Simulation summary

PBE+U predicts that cubic Cr1 Na2 O4 (Fd-3m) has a volumetric mass density of 2.96 g cm⁻³. When Cr1 Na2 O4 (Cmcm) is measured, the density is 2.723 g/cm³ (given as specific gravity). DFT-PBE predicts that spinel Co2FeS4 has a volumetric mass density of 4.83 g cm⁻³, an energy relative to competing phases of 71 meV/atom, a cohesion energy of 4.31 eV atom⁻¹ and a density of states at the Fermi energy of 0.77 per eV per atom. hybrid DFT (HSE06) gives rhombohedral Se2 Tl1 Y1 (R-3m) a calculated smallest valence-to-conduction band separation at the same k-point of 2.56 eV, a volumetric mass density of 6.38 g cm⁻³ and an energy relative to competing phases of 10 meV/atom. Measurements on Se2 Tl1 Y1 (monoclinic) find a density of 6.34 g/cm³ (X-ray). r2SCAN+U gives monoclinic Cu2 Ni1 O4 (C2/c) a volumetric mass density of 6.11 g cm⁻³ and an energy relative to competing phases of 70 meV/atom. r2SCAN+rVV10 predicts that ThFe2P2 (I4/mmm) has a mean atomic volume of 15.1 Å3/atom. DFT (r2SCAN) predicts that monoclinic Mn1 Te1 (Cm) has a formation energy per atom of -0.52 eV atom⁻¹. Measurements on Mn1 Te1 (hexagonal, P63/mmc) find a formation enthalpy of -109.2 kJ/mol (298 K). DFT (r2SCAN) gives cubic Pd2 Zn1 Zr1 (Fm-3m) a volumetric mass density of 9.41 g cm⁻³, a cohesion energy of 4.51 eV atom⁻¹ and a density of states at the Fermi energy of 0.57 per eV per atom. r2SCAN+rVV10 gives monoclinic Cl3 Fe1 H4 N1 (Cm) a maximum magnetic moment on an individual atom of 3.59 μ_B, a magnetisation μ_0M of 0.38 T and a lowest energy among non-FM spin configurations, referenced to FM of 13 meV per magnetic atom. r2SCAN+rVV10 gives monoclinic PdBi2 a formation energy per atom of -0.21 eV atom⁻¹. r2SCAN+U gives K3NiSiO5 (P1) (remark: the magnetic order is undecided) a maximum magnetic moment on an individual atom of 0.81 μ_B, a magnetisation μ_0M of 0.07 T and a lowest energy among non-FM spin configurations, referenced to FM of 0.0 meV per magnetic atom. DFT (r2SCAN) predicts that Zn2PdO3 (P2/m) has a bulk modulus K of 108 GPa. r2SCAN+rVV10 gives monoclinic Br6 Ho1 Na2 Rb1 (C2) a formation energy per atom of -1.98 eV atom⁻¹. DFT-PBE predicts that TbPdCu4 (F-43m) has a volumetric mass density of 9.67 g cm⁻³, an energy relative to competing phases of -31 meV/atom and a density of states at the Fermi energy of 0.66 per eV per atom. DFT (r2SCAN) predicts that hexagonal Cs6 Na1 Sb1 Te1 (P-6) has a volumetric mass density of 3.23 g cm⁻³, an energy relative to competing phases of 34 meV/atom and a cohesion energy of 1.74 eV atom⁻¹. DFT (r2SCAN) predicts that Ir2PdB3 (P63/mmc) has a modulus of elasticity in shear of 66 GPa and a tensile modulus of 182 GPa. hybrid DFT (HSE06) predicts that Ba7O2(O2)5 (I4/mmm) has a calculated bandgap energy of 2.81 eV. r2SCAN+rVV10 gives monoclinic Br2 I4 Pd1 Tl2 (P21/c) a mean atomic volume of 33.3 Å3/atom. spin-polarised G0W0@HSE06 predicts that CrSnF4 (I4/mcm) (start: HSE06) has a HSE06+G0W0 offset of the lowest empty d level above the conduction band minimum of 1.55 eV. DFT (r2SCAN) gives tetragonal Ca1 Co1 Si1 (P4/nmm) (no spin) a formation energy per atom of -0.48 eV atom⁻¹. r2SCAN+D4 predicts that AsF3 (R3c) has a mean atomic volume of 16.9 Å3/atom. DFT-PBE predicts that C11b Ti2Pd has a formation energy per atom of -0.45 eV atom⁻¹. r2SCAN+U gives CsPbMoF6 (F-43m) a formation energy per atom of -2.78 eV atom⁻¹. r2SCAN+rVV10 fit to orders gives Rb2CuFeCl6 (Fm-3m) (transition: Néel) a θ_CW (fit to energies of magnetic configurations) of -391 K, a magnon bandwidth W from a fit to the energies of magnetic configurations of 28 meV and a spin-wave velocity (total-energy mapping) of 21.0 km s⁻¹. r2SCAN+rVV10 predicts that tetragonal Ag1 Cs3 I4 (P-421c) has a volumetric mass density of 4.68 g cm⁻³, an energy relative to competing phases of 41 meV/atom and a cohesion energy of 2.80 eV atom⁻¹.